First-principles data

[optB88-vdW//rev-vdW-DF2] the reaction Ni(Me-amd)2(g) + 8 H2O(g) → Ni(s) + 4 CO2(g) + 4 HCN(g) + 15 H2(g), Me-amd: N,N'-dimethylacetamidinate (remark: this method missed its lab check, putting depositions too far uphill): electronic reaction energy = 9.66 eV, reaction free energy with each gas at 1 bar (200 °C) = -1.62 eV, reaction free energy with each gas at 1 bar (300 °C) = -3.32 eV, reaction free energy with each gas at 1 bar (400 °C) = -5.07 eV